With rMS-RPBEl, we obtain for In$_{3}$Al$_{4}$P$_{4}$Bi$_{3}$ (R3m) a density of states within about 0.4 eV of the Fermi level of 0.242 states/eV per atom.
With r²SCAN, we obtain for CoRuAu$_{2}$ (I$\bar{4}$m2) (remark: without LO-TO splitting) a highest zone-center phonon of 187 cm⁻¹.